1L-GeS in the SnS-type phase (relaxed from an initially polar configuration at a biaxial strain of -1%) was studied in HSE06 on r²SCAN+rVV10 geometries (remark: not checked against measurements), where its theoretical VBM–CBM gap equals 2.33 eV.
Hf₀.₅Zr₀.₅O₂ with the monoclinic P21/c structure, Al acceptors on 6.25% of the cation sublattice, O-site vacancies (1.56%) providing charge compensation (polar-phase (111) in-plane lattice, ε_∥ = +3%, this phase in its lowest-energy epitaxial orientation, single quasirandom Hf₁₅Zr₁₅Al₂O₆₃ supercell) was studied in r2SCAN (remark: not checked against measurements), where its theoretical VBM–CBM gap (counting any defect levels) equals 4.40 eV.
Within r²SCAN+rVV10, wurtzite AlN co-doped with Ga (8.33% of cation sites) and Lu (8.33% of cation sites) (cell and ions relaxed to zero stress, single Al₄₀Ga₄Lu₄N₄₈ SQS cell) (remark: the same calculation in HSE06 missed its lab check) is found to have a theoretical VBM–CBM gap (counting any defect levels) of 4.17 eV.
ZrO₂:Ge (6.25 cat%) in the monoclinic P21/c phase (polar-phase (001) in-plane lattice, ε_∥ = -1%, this phase in its lowest-energy epitaxial orientation, single quasirandom Zr₃₀Ge₂O₆₄ supercell) was studied in LDA (remark: not checked against measurements), where its theoretical VBM–CBM gap (counting any defect levels) equals 3.31 eV.
Within r²SCAN+rVV10, rutile TiO2 with 1 Ta for Ti and 1 N for O in 16 formula units (lowest arrangement found, stress-free, space group Cm) (remark: not checked against measurements) is found to have a theoretical VBM–CBM gap of 2.06 eV.
Within HSE06 on r²SCAN+rVV10 geometries, rock-salt MgO with 1 Be for Mg in 16 formula units ((111) film at +1% biaxial strain, space group Cm) (remark: not checked against measurements) is found to have a theoretical VBM–CBM gap of 6.29 eV.
Within PBEsol, polar orthorhombic Hf₀.₅Zr₀.₅O₂ whose cation sites are 6.25% Al and 6.25% Ga, with 3.12% of the O sites vacant to compensate (cell and ions relaxed to zero stress, single Hf₁₄Zr₁₄Al₂Ga₂O₆₂ SQS cell) (remark: not checked against measurements; the polar phase is strongly distorted) is found to have a theoretical VBM–CBM gap (counting any defect levels) of 3.83 eV.
Within DD-PBE0 on r²SCAN+rVV10 geometries, Sr₃Ti₂O₇:K,Ta (RP structure, 2 K_Sr and 2 Ta_Ti per 2 f.u.) (space group C2, fully optimized lattice, most stable atomic arrangement found) (remark: not checked against measurements) is found to have a theoretical VBM–CBM gap of 4.06 eV.
Within HSE06 on r²SCAN+rVV10 geometries, the 180° domain wall on (010) in polar orthorhombic (Pca21) HfO₂ (ε_biax = -3% in the plane ⊥ polar axis, tetragonal pattern kept, polar layers shifted by ½ cell) (remark: not checked against measurements) is found to have a theoretical VBM–CBM gap (of a single domain, on the supercell's k-mesh) of 6.05 eV, a theoretical VBM–CBM gap (with the walls, on the supercell's k-mesh) of 5.97 eV, a VBM shift relative to a single domain of 0.09 eV and a conduction band offset relative to a single domain of 0.01 eV.
polar orthorhombic (Pca21) Hf₀.₅Zr₀.₅O₂ with Ga on 6.25% of the cation sites and compensating vacancies on 1.56% of the O sites ((001) thin film, in-plane biaxial strain 0%, one Hf₁₅Zr₁₅Ga₂O₆₃ quasirandom supercell, homogeneous ferroelectric switching with the path passing through the tetragonal polymorph) was studied in HSE06 on r²SCAN+rVV10 geometries, where its theoretical VBM–CBM gap (at the transition state) equals 5.18 eV.
Within HSE06 on r²SCAN+rVV10 geometries, wurtzite AlN co-doped with Mg (12.5% of cation sites) and Ti (12.5% of cation sites) (zero pressure, single Al₃₆Mg₆Ti₆N₄₈ SQS realization, uniform (no nucleation or domain walls) switching through the layered hexagonal structure) is found to have a theoretical VBM–CBM gap (at the transition state) of 2.29 eV.
polar orthorhombic (Pca21) HfO₂ with Al on 12.5% of the cation sites and F on 6.25% of the anion sites (zero external stress, single Hf₂₈Al₄O₆₀F₄ SQS cell, lowest-lying free (unconstrained) switching path found, 32-f.u. cell) was studied in HSE06 on r²SCAN+rVV10 geometries (remark: a more distorted form of the stress-free polar phase is lower), where its theoretical VBM–CBM gap (at the transition state) equals 6.13 eV.
Within LDA, bilayer MoSe₂ (bottom)/MoSSe (top, S-Mo-Se going up) with stacking sequence AbA BaB (stacking sequence read from the bottom up, capital letters denote anions, lattice-matched by strain) (remark: not checked against measurements) is found to have a theoretical VBM–CBM gap of 0.87 eV.
ZrO₂ with the antipolar Pbca structure (coherent with the (111) plane of the polar phase at -3% biaxial strain, in its own most stable orientation) was studied in HSE06 on r²SCAN+rVV10 geometries (remark: not checked against measurements), where its theoretical VBM–CBM gap equals 5.52 eV.
Within r²SCAN+rVV10, scandium-doped wurtzite GaN (16.7% of cation sites) ((0001) film, ε_xx = ε_yy = 0%, single SQS cell (Ga₄₀Sc₈N₄₈)) (remark: the same calculation in HSE06 missed its lab check) is found to have a theoretical VBM–CBM gap (counting any defect levels) of 2.71 eV.
the antipolar Pbca phase of Hf₀.₅Zr₀.₅O₂ with Mn substituted on 3.12% of the cation sites and 1.56% of the O sites vacant for charge compensation (cell and ions relaxed to zero stress, single Zr₁₆Hf₁₅MnO₆₃ SQS cell) was studied in LDA (remark: not checked against measurements), where its theoretical VBM–CBM gap (counting any defect levels) equals 1.25 eV.